Simulation summary

amorphous In-Zn-O with In:Zn = 1:2, O atom (bonded to 3 In and 1 Zn; 2.57 Å from the defect) at interstitial H (charge +1; as a hydroxyl; nearest metals Zn at 2.5 Å, Zn at 2.5 Å, In at 2.7 Å, In at 2.9 Å and Zn at 3.1 Å) by LAK on r2SCAN geometries (remark: such values missed their lab check; a learned potential made the glass; includes a lasting rearrangement of the glass) → ¹⁷O C_Q 0.84 MHz
amorphous In-Ga-O with In:Ga = 1:1, O atom (bonded to 1 In and 2 Ga; to 3 Ga without the defect; 1.90 Å from the defect) at an O vacancy (charge +2; the missing O was bonded to 2 In and 1 Ga; nearest metals In at 2.1 Å, In at 2.4 Å, Ga at 2.6 Å, Ga at 3.6 Å and In at 3.7 Å) by LAK on r2SCAN geometries (remark: such values missed their lab check; a learned potential made the glass; includes a lasting rearrangement of the glass) → ¹⁷O C_Q 5.58 MHz
amorphous indium gallium zinc oxide with an atomic ratio of In:Ga:Zn = 4:2:3, O atom (bonded to 3 In; 3.03 Å from the defect) at interstitial H (charge -1; as H on metal; nearest metals Zn at 1.6 Å, In at 2.1 Å, In at 2.9 Å, In at 3.0 Å and In at 3.1 Å) by HSE06 on r2SCAN geometries (remark: such values missed their lab check; a learned potential made the glass; usually not the lowest form at this charge) → ¹⁷O C_Q 3.85 MHz
amorphous indium gallium zinc oxide with an atomic ratio of In:Ga:Zn = 5:1:6, O atom (bonded to 1 Ga and 2 Zn; 3.47 Å from the defect) at an O vacancy (charge 0; the missing O was bonded to 1 In and 3 Zn; nearest metals In at 1.5 Å, Zn at 1.8 Å, Zn at 1.9 Å, Zn at 2.6 Å and Zn at 3.0 Å) by HSE06 on r2SCAN geometries (remark: such values missed their lab check; a learned potential made the glass) → ¹⁷O C_Q -3.28 MHz
amorphous In-Ga-O with In:Ga = 3:1, O atom (bonded to 3 In; 3.54 Å from the defect) at an O vacancy (charge 0; the missing O was bonded to 3 In and 1 Ga; nearest metals Ga at 1.6 Å, In at 1.9 Å, In at 2.4 Å, In at 2.5 Å and In at 3.7 Å) by LAK on r2SCAN geometries (remark: such values missed their lab check; a learned potential made the glass) → ¹⁷O C_Q 5.28 MHz
amorphous indium gallium zinc oxide with an atomic ratio of In:Ga:Zn = 10:1:1, O atom (neighbours In at 2.11 Å (which has 5 O), In at 2.23 Å (6 O), In at 2.25 Å (5 O), In at 2.42 Å (5 O); 2.62 Å from the defect) at an O vacancy (charge 0; the missing O was bonded to 3 In; nearest metals In at 1.8 Å, In at 1.8 Å, In at 3.0 Å, In at 3.2 Å and In at 3.5 Å) by r2SCAN (remark: such values missed their lab check; a learned potential made the glass) → ¹⁷O C_Q 3.85 MHz, EFG asymmetry parameter η 0.19
amorphous In-Ga-Zn oxide (In:Ga:Zn = 1:1:2), O atom (bonded to 2 In and 1 Ga at 1.85 to 2.20 Å), defect-free, quenched sample 1 by r2SCAN with semicore states (remark: such values missed their lab check; a learned potential made the glass) → ¹⁷O C_Q 4.10 MHz
amorphous InGaZnO4, O atom (bonded to 2 In and 2 Zn at 1.96 to 2.42 Å), defect-free, melt-quenched sample 3 by HSE06 on r2SCAN geometries (remark: such values missed their lab check; a learned potential made the glass) → ¹⁷O C_Q 3.27 MHz
amorphous indium gallium zinc oxide with an atomic ratio of In:Ga:Zn = 3:2:1, O atom (bonded to 1 In and 2 Ga; 3.64 Å from the defect) at interstitial H (charge -1; as a hydroxyl; nearest metals Zn at 2.3 Å, Ga at 2.5 Å, In at 2.7 Å, In at 2.7 Å and In at 2.7 Å) by HSE06 on r2SCAN geometries (remark: such values missed their lab check; a learned potential made the glass; it may ionize in a larger cell; metals trap two of the electrons, and in HSE06 such forms are almost never as stable as charge +1; includes a lasting rearrangement of the glass) → ¹⁷O C_Q 3.60 MHz
amorphous indium gallium zinc oxide with an atomic ratio of In:Ga:Zn = 1:2:1, O atom (bonded to 2 In and 1 Ga; to 1 In and 2 Ga without the defect; 2.29 Å from the defect) at an O vacancy holding one H (charge +1; as H on metal; the missing O was bonded to 1 In and 2 Ga; nearest metals Ga at 1.8 Å, In at 1.9 Å, Ga at 2.2 Å, Ga at 3.6 Å and Ga at 3.7 Å) by r2SCAN (remark: such values missed their lab check; a learned potential made the glass; includes a lasting rearrangement of the glass) → ¹⁷O C_Q 5.08 MHz, EFG asymmetry parameter η 0.67
amorphous In-Ga-O with In:Ga = 2:1, O atom (bonded to 4 In at 2.10 to 2.43 Å), defect-free, melt-quenched sample 1 by LAK on r2SCAN geometries (remark: such values missed their lab check; a learned potential made the glass) → ¹⁷O C_Q 2.30 MHz
amorphous In-Zn-O with In:Zn = 1:1, O atom (bonded to 1 In and 3 Zn; 3.60 Å from the defect) at interstitial H (charge -1; as a hydroxyl; nearest metals Zn at 2.2 Å, Zn at 2.4 Å, In at 2.6 Å, In at 2.6 Å and In at 2.7 Å) by HSE06 on r2SCAN geometries (remark: such values missed their lab check; a learned potential made the glass; metals trap two of the electrons, and in HSE06 such forms are almost never as stable as charge +1; includes a lasting rearrangement of the glass; the sign means little, as η is near 1) → ¹⁷O C_Q 2.34 MHz